Computed values

hybrid DFT (HSE06) predicts that Cd₅OTe₄ (I4̄m2, No. 119) has a heat of formation of -0.59 eV/atom.

PBEsol+D3 gives KAgO₂ (C2/m, No. 12) (remark: doubtful: it relaxed to a cell whose proportions differ from the given one's by over 8%) a heat of formation of -0.79 eV/atom.

DFT-PBEsol predicts that Cu₂GaIn₃ (P4̄m2, No. 115) has a heat of formation of -0.02 eV/atom.

MS-B86bl gives Sr8PtAu (C2/m) a heat of formation of -0.35 eV/atom.

SevenNet-l3i5 (machine-learned potential) gives BaZnGa (P6̄m2, No. 187) a heat of formation of -0.36 eV/atom.

hybrid DFT (HSE06) gives Sc₂GaAlN₄ (P4/mmm, No. 123) a heat of formation of -1.29 eV/atom.

GAM gives KBaV₂O₆ (Fm3̄m, No. 225) a heat of formation of -1.99 eV/atom.

DFT (LDA) gives HfPdNiGa (F4̄3m, No. 216) (remark: doubtful: it includes the strain energy of another functional's geometry) a heat of formation of -0.64 eV/atom.

DFT (r2SCAN) predicts that LaYCuZn (F4̄3m, No. 216) has a heat of formation of -0.24 eV/atom.

DFT (r2SCAN) predicts that MgCd₂ZnS₄ (Pm, No. 6) has a heat of formation of -1.06 eV/atom.

MS-PBEl predicts that TaVSi2As2 (P4mm) has a heat of formation of -0.46 eV/atom.

DFT-PBEsol predicts that HgCd₂Sn₂Te₅ (Imm2, No. 44) has a heat of formation of -0.24 eV/atom.